Calculated properties

DFT-LDA predicts that Hf2Ru2AsP in P-6 has an a-axis length of 6.375 angstrom and a c-axis length of 7.667 angstrom.
PBE+D3(BJ) gives In2Al2SSe3 in P3m1 an a-axis length of 3.821 angstrom, a c-axis length of 16.34 angstrom, a ρ_calc of 4.441 g/cm3, an average distance from each atom to its closest neighbor of 2.525 angstrom and a mean nearest-neighbour (NN) distance of aluminum for a coordination number of 4 of 2.486 angstrom.
r²SCAN gives Nb incorporated on the Ta sublattice in TaWAs2 in Pmm2 (25% Nb-doped) an a-axis length of 3.381 angstrom, a unit cell dimension b of 3.391 angstrom, a c-axis length of 5.859 angstrom, an average distance from the dopant site to its 6 nearest neighbors of 2.599 angstrom and a ΔV_atom/V_atom of 0.087 %.
GGA-PBEsol predicts that In6P3BiSb2 in Cm has an a-axis length of 7.616 angstrom, a unit cell dimension b of 13.19 angstrom, a c-axis length of 7.672 angstrom, a ρ_calc of 5.635 g/cm3, an average distance from each atom to its closest neighbor of 2.625 angstrom and a mean nearest-neighbour (NN) distance of bismuth for a coordination number of 4 of 2.833 angstrom.
GGA-PBE predicts that TiWTaC3 in I4mm has an a-axis length of 3.108 angstrom and a c-axis length of 13.22 angstrom.
GGA-PBE predicts that GeScSbSe2Te2 in F222 has an a-axis length of 8.198 angstrom, a unit cell dimension b of 8.191 angstrom, a c-axis length of 11.90 angstrom, a ρ_calc of 5.424 g/cm3, an average distance from each atom to its closest neighbor of 2.839 angstrom and a mean nearest-neighbour (NN) distance of scandium for a coordination number of 6 of 2.850 angstrom.
GGA-PBEsol gives Si incorporated on the P sublattice in TaNbAsP in Imm2 (20% Si-doped) an a-axis length of 3.385 angstrom, a unit cell dimension b of 3.388 angstrom, a c-axis length of 11.45 angstrom, an average distance from the dopant site to its 6 nearest neighbors of 2.575 angstrom and a ΔV_atom/V_atom of 0.635 %.
GGA-PBE gives Ga3PAsSb in P3m1 an a-axis length of 4.120 angstrom, a c-axis length of 10.10 angstrom, a ρ_calc of 4.885 g/cm3, an average distance from each atom to its closest neighbor of 2.468 angstrom and a shortest nearest-neighbor distance of 2.393 angstrom.